DFT-PBEsol gives a (001) slab of TiCu₂Li₂S₄ (space group I4̄2m, #121) (16.8 Å slab) a surface energy of 0.4 J/m^2.